{"compound": "IrB3(11-20) slab", "space_group": "P63/mmc, hexagonal", "system": "5.8 Å thin film", "method": "PET-OMat-S (machine-learned potential)", "specific surface energy [J/m²]": 2.05}
{"compound": "La3InGe(1 1 0) slab", "space_group": "Fmmm, orthorhombic", "system": "8.7 Å thin film", "method": "MACE-MPA-0 (machine-learned potential)", "specific surface energy [J/m²]": 0.93}
{"compound": "Ti3TaRu4(1 1 0) slab", "space_group": "P4/mmm, tetragonal", "system": "8.7 Å thin film", "method": "PET-MAD-S 1.6 (machine-learned potential)", "specific surface energy [J/m²]": 2.64}
{"compound": "Sc4AsSe4(0 0 1) slab", "space_group": "I4/m, tetragonal", "system": "5.4 Å thin film", "method": "DFT (PBEsol)", "specific surface energy [J/m²]": 0.45}
{"compound": "Na2SrO2(11-20) slab", "space_group": "P-3m1, trigonal", "system": "7.5 Å thin film", "method": "DFT (r2SCAN)", "specific surface energy [J/m²]": 0.92}
{"compound": "Zr2BN(0 0 1) slab", "space_group": "Cmcm, orthorhombic", "system": "4.8 Å thin film", "method": "BEEF-vdW", "remark": "doubtful: it includes the strain energy of another functional's geometry", "specific surface energy [J/m²]": 2.52}
{"compound": "Rh6CoPt2", "space_group": "C2/m", "system": "(100) surface, 21.6 Å film", "method": "DFT (PBEsol)", "specific surface energy [J/m²]": 2.93}
{"compound": "YAgSe2(11-20) slab", "space_group": "P-3m1, trigonal", "system": "12.1 Å thin film", "method": "optB88-vdW", "remark": "doubtful: it includes the strain energy of another functional's geometry", "specific surface energy [J/m²]": 0.80}
{"compound": "Mg6Rh2Pd(10-10) slab", "space_group": "P-3m1, trigonal", "system": "7.8 Å thin film", "method": "WC", "remark": "doubtful: it includes the strain energy of another functional's geometry", "specific surface energy [J/m²]": 1.39}
{"compound": "SnS(0 1 0) slab", "space_group": "P212121, orthorhombic", "system": "8.9 Å thin film", "method": "HISS", "remark": "doubtful: it includes the strain energy of another functional's geometry", "specific surface energy [J/m²]": 0.25}
{"compound": "CuIn2PSe2(1 0 0) slab", "space_group": "I-4m2, tetragonal", "system": "6.2 Å thin film", "method": "r2SCAN+SOC", "specific surface energy [J/m²]": 0.62}
{"compound": "GaMoO4F(0 0 1) slab", "space_group": "P4/nmm, tetragonal", "system": "8.0 Å thin film", "method": "hybrid DFT (HSE06)", "specific surface energy [J/m²]": 0.22}
{"compound": "TiHg", "space_group": "P4/mmm", "system": "(101) surface, 14.4 Å film", "method": "vdW-DF-cx", "remark": "doubtful: it includes the strain energy of another functional's geometry", "specific surface energy [J/m²]": 1.93}
{"compound": "RbCaCO3F", "space_group": "P-6m2", "system": "(11-20) surface, 7.7 Å film", "method": "DFT (PBEsol)", "specific surface energy [J/m²]": 0.44}
{"compound": "RhCu4Zn5(1 1 0) slab", "space_group": "P4/mmm, tetragonal", "system": "6.3 Å thin film", "method": "hybrid DFT (HSE06)", "remark": "doubtful: it includes the strain energy of another functional's geometry", "specific surface energy [J/m²]": 1.27}
{"compound": "NaLaSe2(10-10) slab", "space_group": "R-3m, rhombohedral", "system": "12.5 Å thin film", "method": "DFT (LDA)", "remark": "doubtful: it includes the strain energy of another functional's geometry", "specific surface energy [J/m²]": 0.89}